crystal, space group, system, method, remark, result
amorphous Al2O3 surface with an OH density of 7.2 nm⁻², -, "Mo(CO)6 adsorbed on a full inhibitor layer of butyl(dimethylamino)dimethylsilane (bound by SiMe2(nBu)(NMe2) + H* → SiC6H15* + C2H7N; 2.7 per nm²), less one molecule per cell,, at a gas pressure of 10 Pa, in a 1.11 nm² simulation cell", transition-state theory on r2SCAN+rVV10, not checked against measurements; one patch of a glass that a learned potential made; the reference layer relaxed to a lower form; the slab has a lower form; with estimated vibrations, "log10 of the equilibrium fractional coverage by the intact molecule, ignoring reactions (250 °C) -8.8"
m-ZrO2(-111) hydroxylated with 4.5 bridging OH nm⁻², -, "MoO2Cl2 adsorbed on a full inhibitor layer of trimethoxy(propyl)silane (bound by Si(nPr)(OMe)3 + H* → SiC5H13O2* + CH4O; 2.3 per nm²), 1.33 nm² of surface per supercell", HSE06-D3(BJ)//r2SCAN+rVV10, not checked against measurements; includes a rearrangement of the surface, molecular adsorption energy (negative if bound) -0.50 eV
monoclinic HfO2, No. 14, "tungsten interstitial (W_i), charge +3, spin 1/2, about C1 symmetry, nucleus: Hf with 7 O at 2.04 to 2.25 Å, 3.86 Å from the atom with the most spin", r2SCAN on HSE06 geometries, hardly checked against measurements for such a metal; the isotropic part lacks core polarization, isotropic ¹⁷⁷Hf hyperfine coupling a 9.63 MHz; axial ¹⁷⁷Hf hyperfine coupling b (A∥ = a + 2b) 0.68 MHz
reaction Ir(cod)Cp(g) + 35/4 CH3OH(g) → Ir(s) + 35/4 CO(g) + 13 CH4(g), -, "cod: 1,5-cyclooctadiene", RPBE//rev-vdW-DF2, "this method missed its lab check, putting depositions too far uphill", electronic reaction energy -3.66 eV; reaction free energy with each gas at 1 bar (200 °C) -13.20 eV; reaction free energy with each gas at 1 bar (300 °C) -14.90 eV; reaction free energy with each gas at 1 bar (400 °C) -16.60 eV
gas-phase reaction Zr(MeCp)2Me(OMe) + HF → Zr(MeCp)2MeF + MeOH, -, -, PBE0-D3(BJ), not checked against measurements; the reactants first form a complex; the barrier from the reactants' complex may be much higher, "activation enthalpy at 298 K (one step, from separated reactants) -30.9 kJ/mol; activation entropy at 298 K and 1 bar (one step, from separated reactants) -157 J/(mol K)"
"bare Si(100), with buckled dimers (p(2×2))", -, "reaction Ge2H6 → GeH2(GeH3)* + H*, 1.18 nm² cell, gas at 10 Pa", transition-state theory on r2SCAN+rVV10, this method missed its lab check on sticking probabilities; a lower path may exist; with estimated vibrations, Arrhenius activation energy of the reaction from the adsorbed state (250 °C) 0.26 eV; log10 of the prefactor of the reaction from the adsorbed state in s⁻¹ (250 °C) 14.0; log10 of the rate constant of the reaction from the adsorbed state in s⁻¹ (250 °C) 11.5; log10 of the reverse rate constant in s⁻¹ (250 °C) -6.2; log10 of the reaction probability per collision (250 °C) 0.0
a-InGaZnO (In:Ga:Zn = 5:1:6), -, "Zn atom (bonded to 4 O; 2.62 Å from the defect) at an O vacancy (charge +2; the missing O was bonded to 1 In, 1 Ga and 2 Zn; nearest metals In at 2.2 Å, Zn at 2.6 Å, Zn at 2.8 Å, Ga at 2.9 Å and Zn at 3.0 Å)", DFT-r2SCAN, "not checked against measurements; a learned potential made the glass; the structure isn't a minimum in HSE06; without the cell's charged background, about 0.2 eV higher per unit of positive charge; with the core hole its sign may differ", initial-state Zn 1s binding-energy shift (relative to its element's mean in the defect-free film) 0.49 eV; initial-state Zn 1s binding-energy shift (relative to the same atom without the defect) 0.45 eV
"wz-AlN containing Mg and Zr at overall cation-site fractions of 12.5% and 12.5%, with the dopants arranged in unbroken columns along [0001]", -, "Al36Mg6Zr6N48 supercell, zero stress, monodomain", DFT-HSE06, not checked against measurements, elastic constant C11 335 GPa; elastic constant C12 145 GPa; elastic constant C13 116 GPa; elastic constant C33 287 GPa; elastic constant C44 109 GPa
B absorbed interstitially just under the Al-terminated RuAl(100) surface, -, "1.4 B atoms/nm², lowest-energy site within 2.15 Å below the surface", rev-vdW-DF2, "metastable, as a structure with a displaced host atom lies lower", height of B above the clean surface's top atoms -2.22 Å; distance from B to the nearest Ru 1.92 Å; distance from B to the nearest Al 2.29 Å; Bader charge of B -0.71 e
"Ru(0001), with a quarter layer of O in hcp hollows (2×2)", -, "surface Ru atom (bonded to O and 9 Ru, and to F of the adsorbate; 1.1 Å below the adsorbate-free surface's top heavy atom) beside intact adsorbed MoF6, coverage 0.99 per nm²", PBEsol ΔSCF on r2SCAN+rVV10 geometries, "its lab check passed, but had no case like this; partly dissociated, with a bond stretched by over 18%", "core-level Ru 3d5/2 binding energy (from the Fermi level, calibrated to one measured line) 280.24 eV; core-level Ru 3d5/2 binding-energy shift (relative to the substrate's own line) 0.25 eV"
gas-phase ion-pair formation e⁻ + InMe(vinyl) → In(vinyl)⁺ + CH3⁻ + e⁻, -, -, ωB97M-V//ωB97X-D3(BJ), not checked against measurements, thermochemical threshold energy at 0 K 8.56 eV
Ga-substitutional Sn in freestanding ML GaTe, -, -, DFT-HSE06, "such sites, shapes and spins missed their lab check", "net spin moment (charge +1) 0.0 μB; distance from the Sn atom to its nearest neighbour, Ga (charge +1) 2.67 Å; Bader charge of the Sn atom (charge +1) 0.59 e; net spin moment (charge 0) 1 μB; distance from the Sn atom to its nearest neighbour, Ga (charge 0) 2.74 Å; Bader charge of the Sn atom (charge 0) 0.56 e"
HfZrO4, No. 7, "cobalt-on-hafnium substitution (Co_Hf), total magnetic moment 2 μB for q = +1 and 3 μB for q = 0, metastable configuration at q = 0", DFT-HSE06, the same atoms are lower as another defect; the host also self-traps holes; such energies were too low in their lab check, vertical photoionization energy (hole release from charge +1) 2.24 eV
a-InGaZnO (In:Ga:Zn = 2:1:2), -, "O atom (neighbours Zn at 1.95 Å (which has 4 O), In at 2.08 Å (5 O), Ga at 2.15 Å (5 O), Zn at 2.18 Å (5 O)), pristine structure from quench run 2", DFT-r2SCAN, not checked against measurements; a learned potential made the glass, initial-state O 1s binding-energy shift (relative to its element's mean in the defect-free film) -0.60 eV
Ga on In's site with added H near the interface of amorphous Al2O3 on bixbyite In2O3(001), -, 3.7 Å into the bixbyite In2O3 from interface 1, DFT-HSE06, one site in one model; not checked against measurements, passivation reaction energy (negative if exothermic) exchanging atoms with H2 molecules (Fermi level at mid-gap of bixbyite In2O3) -1.56 eV
bare Cu2O(111) surface, -, "ordered monolayer of C6H6O (R-OH → RO* + H*, R = phenyl, H* on a surface anion), coverage 3.23 molecules nm⁻², 1 per surface cell", BEEF-vdW on rev-vdW-DF2 geometries, not checked against measurements; a non-stoichiometric surface may be more stable; includes a rearrangement of the surface, "reaction energy per molecule (from the uncoated surface and the gas, negative if favourable) -1.03 eV"
gaseous AlFCl, -, name: chlorofluoroaluminium, ωB97M-V//ωB97X-D3(BJ), -, change in the cation's energy on relaxing from the neutral's geometry -0.95 eV; change in the anion's energy on relaxing from the neutral's geometry -0.42 eV
(2×1)-reconstructed Ge(100) surface with each dimer atom capped by a single H, -, "etch step (*Ge)GeF3 + H2O(g) → *GeH + GeF3(OH)(g) (H2O breaking the last Ge-Ge back bond; once the site has reacted with 2 HF), simulation box with 1.28 nm² in-plane area", rev-vdW-DF2//r2SCAN+rVV10, r2SCAN+rVV10 missed its lab check on barriers; may include the relief of strain in an etched pit, reverse barrier (from the adsorbed products) 1.52 eV
gaseous MoCl4(NMe2), -, name: tetrachloro(dimethylamido)molybdenum, ωB97X-D3(BJ), -, Hirshfeld charge on the Mo atom 0.70 e; Hirshfeld charge on each Cl atom -0.22 e; Hirshfeld charge on the dimethylamido ligand 0.16 e; Hirshfeld spin population on the Mo atom 0.83; Hirshfeld spin population on each Cl atom 0.05; Hirshfeld spin population on the dimethylamido ligand -0.03
Sc3MgRu2, No. 123, "(101) surface orientation, in-plane transport direction orthogonal to [010], no grain boundaries, purely diffuse surface scattering", r2SCAN + a Boltzmann size-effect model, not checked against measurements; its bulk resistivity comes from a calculation that missed its lab check, thin-film resistivity at 295 K (5 nm thick) 21.3 μΩ cm; thin-film resistivity at 295 K (10 nm thick) 15.8 μΩ cm; thin-film resistivity at 295 K (20 nm thick) 13.0 μΩ cm
SiO2/Si(111), -, Si atom (bonded to 4 O at 1.60 to 1.63 Å; 6.0 Å into the amorphous SiO2 from the interface) in a stack, r2SCAN ΔSCF on HSE06 geometries, atoms' shifts narrowly missed their lab check; one small model of the interface; the frozen core made Si's shifts 12% too large in test molecules; includes this model's interface dipole, core-level Si 2p binding-energy shift (relative to the mean line inside the Si) 3.79 eV
a-InGaZnO (In:Ga:Zn = 1:3:6), -, "O atom (bonded to 3 Zn; 2.99 Å from the defect) at interstitial H (charge +1; as a hydroxyl; nearest metals Zn at 2.2 Å, Zn at 2.4 Å, Zn at 2.4 Å, Ga at 2.6 Å and Zn at 2.8 Å)", DFT-r2SCAN, "not checked against measurements; a learned potential made the glass; includes a lasting rearrangement of the glass; without the cell's charged background, about 0.2 eV higher per unit of positive charge; with the core hole its sign may differ", initial-state O 1s binding-energy shift (relative to its element's mean in the defect-free film) -1.12 eV; initial-state O 1s binding-energy shift (relative to the same atom without the defect) 0.09 eV
H in place of O at the 180° domain wall on (010) in polar orthorhombic (Pca21) HfO2, -, "with the tetragonal pattern kept and the polar layers in register, charge +1, defect at (0.25, 0.25, 0.25) of the non-polar parent's cell, 4-fold O site, one defect per 53 Å² of wall, wall moving with oxygen staying in its cation tetrahedron", r2SCAN on r2SCAN+rVV10 geometries, not checked against measurements, barrier for the same area of wall without the defect 0.282 eV
α-quartz SiO2, No. 154, "silicon monovacancy neighboring a carbon-on-silicon substitution (V_Si–C_Si), charge -4, C1 symmetry, local vibrational mode: the 2nd highest of 2", RPBE at r2SCAN's lattice, "its lab check passed, but had no case like this; the structure may be metastable in r2SCAN; may lie within the host's longitudinal optical band", harmonic wavenumber 1207 cm-1